Simulation summary

| Compound | Space group | Functional | Remark | Result |
|---|---|---|---|---|
| BaWO₄-II | - | DFT-r2SCAN | - | electronic permittivity by r2SCAN 3.98 |
| orthorhombic Sr₂NiSi | Amm2 | DFT-r2SCAN | the magnetic order is undecided | largest atomic moment 0.17 μB; magnetisation 0.00 T; size of the spin polarisation at Fermi level 0.00 %; lead of parallel spins over the best other order -2 meV per magnetic atom |
| tetragonal NaNdW₂O₈ | I4̄ | DFT-HSE06 | 4f levels left out | calculated least direct gap 5.61 eV; calculated band gap with spin-orbit coupling 5.48 eV |
| orthorhombic KLi₂BO₃ | Pmmn | DFT-r2SCAN | - | energy of formation -2.31 eV per atom |
| tetragonal FeNi₁₂Ge₃ | P4/mmm | DFT-r2SCAN | - | energy of formation -0.21 eV per atom |
| Hf3AuC2 | P63/mmc | DFT-r2SCAN | - | energy of formation -0.91 eV per atom |
| monoclinic ZnZrNb₂O₈ | P2 | DFT-HSE06 | - | calculated band gap 4.85 eV |
| monoclinic Hg₂ZnTe₃ | Cc | DFT-r2SCAN | - | density 7.14 g/cm³; energy above competing phases 6 meV/atom; cohesive energy 1.85 eV/atom |